* otherwise H-covered Si(001)-2×1, with one C atom in the nearest like top site that isn't bonded to the site, reaction Ge2H6(g) → GeH3* + GeH3* (dissociative adsorption) at the two atoms of one dimer (bare Si and bare Si), 2.36 nm² cell: HSE06-D3(BJ)//r2SCAN+rVV10 with a ωB97M-V cluster correction (remark: r2SCAN+rVV10 missed its lab check on barriers; a lower path may exist; other bonds change too; the product isn't quite the equation's) reverse activation energy 1.76 eV
* indium gallium oxide (amorphous, 3 In per 1 Ga), O atom (bonded to 3 In and 1 Ga; 2.98 Å from the defect) at an O vacancy (charge +2; the missing O was bonded to 1 In and 2 Ga; nearest metals Ga at 2.0 Å, Ga at 2.1 Å, In at 2.2 Å, Ga at 3.2 Å and In at 3.2 Å): DFT-r2SCAN (remark: such values missed their lab check; a learned potential made the glass) ¹⁷O C_Q 2.63 MHz, quadrupole asymmetry parameter η 0.88
* HI* + O* -> OH* + I* step on the Mo(110) slab: harmonic transition-state theory on optB88-vdW//rev-vdW-DF2 (remark: the same calculation in rev-vdW-DF2 missed its lab check on barriers) 200 °C forward rate constant per site at unit coverages, log10(k/s⁻¹) 11.6, 300 °C forward rate constant per site at unit coverages, log10(k/s⁻¹) 11.8, 400 °C forward rate constant per site at unit coverages, log10(k/s⁻¹) 11.9, common logarithm of the rate constant of the back reaction in s⁻¹ per site, at 300 °C and unit coverages 1.6
* gas-phase dissociation Si(NEt2)(OMe)2 → Si(OMe)2 + NEt2: PBE0-D3(BJ)//ωB97X-D3(BJ) (remark: not checked against measurements) BDE(0 K) 1.93 eV